DFT-PBEsol run on YLuCl2F4 in I4/mmm (remark: doubtful: the cell and its end members may not have kept one structure) finished: energy of mixing from YLuF6 and YLuCl6 in the Fm-3m structure = -9.341 meV/atom
DFT-PBEsol run on YLuCl5F in I4mm (remark: doubtful: the cell and its end members may not have kept one structure) finished: energy of mixing from YLuF6 and YLuCl6 in the Fm-3m structure = 13.47 meV/atom